DFT results

## tetragonal intermetallic Pt₄Pd₄Bi (space group I4/mmm)
r²SCAN+SOC results
density of states N(E) averaged over approximately E_F ± 0.2 eV: 0.879 states/eV per atom

## trigonal intermetallic Ti₃Pd₄In₂(0001) surface (space group P3̄m1), 8.5 Å film
PBEsol+DMFT results
calculated E_g: 0.00 eV

## Fe2Pd7 (space group Fmmm), neutral Pd vacancy (next to 4 Fe and 8 Pd), 27-atom cell
DFT (PBEsol) results
density of states N(E) averaged over approximately E_F ± 0.4 eV: 0.860 states/eV per atom
spin polarization around the Fermi energy: -39.88 %
cell spin magnetic moment: 26.32 Bohr magnetons
largest local spin magnetic moment μ_spin: 3.301 Bohr magnetons

## tetragonal intermetallic V₂Pt₉Au (space group P4/mmm)
DFT (PBEsol) results
density of states N(E) averaged over approximately E_F ± 0.4 eV: 0.996 states/eV per atom
spin polarization around the Fermi energy: 23.87 %
largest local spin magnetic moment μ_spin: 0.526 Bohr magnetons

## Zr6In4AlGa (space group I4/mmm)
hybrid DFT (HSE06) results
density of states N(E) averaged over approximately E_F ± 0.4 eV: 0.519 states/eV per atom
arithmetic mean of the Voigt and Reuss shear moduli: 60.21 GPa
E_Hill: 151.4 GPa
maximum phonon frequency at Γ (simulation cell): 311.7 cm⁻¹
VRH Poisson's ratio: 0.257
polycrystalline P-wave velocity: 5.018 km s⁻¹

## dhcp iron(I) hydride(112̄0) surface, 6.5 Å film
DFT (r2SCAN) results
surface energy: 1.66 J/m2

## tetragonal La₂MoO₆ (lanthanum molybdenum oxide) (space group I4₁/acd)
DFT (LDA) results
remark: doubtful: it includes the strain energy of another functional's geometry
formation enthalpy: -3.15 eV per atom

## Ir2NiCu2Al3 (space group Cmm2)
TM results
density of states N(E) averaged over approximately E_F ± 0.4 eV: 0.526 states/eV per atom

## rhombohedral intermetallic BaRh₂Zn(112̄0) surface (space group R3̄m), 6.6 Å film
r²SCAN+SOC results
density of states N(E) averaged over approximately E_F ± 0.2 eV: 0.850 states/eV per atom

## trigonal TiTa₄NbC₆ (titanium tantalum niobium carbide) (space group P3m1), neutral Ta-on-Nb antisite defect, 48-atom cell, from the pure elements
hybrid DFT (HSE06) results
remark: doubtful: it includes the strain energy of another functional's geometry
formation enthalpy: -0.16 eV

## triclinic LiCN₄H₂O (space group P1̄)
rVV10 results
arithmetic mean of the Voigt and Reuss shear moduli: 12.11 GPa
E_Hill: 32.50 GPa
VRH Poisson's ratio: 0.342

## Sr3InO (space group P63/mmc)
DFT (r2SCAN) results
a: 7.369 Å
cell parameter along the c axis: 6.202 Å
mass density: 4.483 g/cm3
mean distance to the closest neighbouring atom: 2.781 Å
shortest interatomic contact: 2.555 Å

## rhombohedral Hf₂ZrS₃Se₃ (space group R3)
rev-vdW-DF2 results
calculated E_g: 0.52 eV

## monoclinic vanadium trioxide (V₂O₃) (space group C2/m), (001) facet, 12.9 Å film
HISS results
remark: doubtful: it includes the strain energy of another functional's geometry
surface energy: -4.15 J/m2

## monoclinic SbSeCl (space group P2₁/m), free-standing 2D crystal, 3 layers
rVV10 results
m_e*: 0.24 m₀

## Ge4Si3 (space group I-4m2), neutral Si vacancy (site 1 of 3), 70-atom cell, Si-rich
hybrid DFT (HSE06) results
remark: doubtful: it includes the strain energy of another functional's geometry
formation enthalpy: 3.91 eV

## monoclinic Zr₆Cu₂PN (space group C2/m)
DFT (PBEsol) results
formation enthalpy: -0.78 eV per atom

## Mg2SiO4 (space group Fd-3m), Sb substituting for Mg, 1 in 16
DFT (r2SCAN) results
a: 8.159 Å
average distance from the dopant site to its 6 nearest neighbors: 2.307 Å
volume change per atom: 3.633 %

## tetragonal intermetallic PdCu₈(100) surface (space group I4/mmm), 11.5 Å film
EAM (force field) results
surface energy: 1.71 J/m2

## tetragonal CuAl₂AsSe₂ (space group I4̄m2), substitutional Bi impurity at the Se site, 1 in 10
DFT (PBEsol) results
cell spin magnetic moment: 0.997 Bohr magnetons
largest local spin magnetic moment μ_spin: 0.159 Bohr magnetons

## SrNiGe2 (space group Cmmm), (100) surface, 4.1 Å film
HSEsol results
density of states N(E) averaged over approximately E_F ± 0.2 eV: 0.361 states/eV per atom

## monoclinic CaMgNbN₃ (calcium magnesium niobium nitride) (space group C2)
MS1 results
formation enthalpy: -1.08 eV per atom

## Sr4Ag (space group I4/m)
PET-OMat-S (machine-learned potential) results
formation enthalpy: -0.10 eV per atom

## cubic TiFeTe (titanium iron telluride) (space group F4̄3m), neutral Te-on-Fe antisite defect, 48-atom cell
MS-PBEl results
calculated widest gap in the density of states around E_F: 0.467 eV
calculated E_LUMO − E_HOMO: 0.467 eV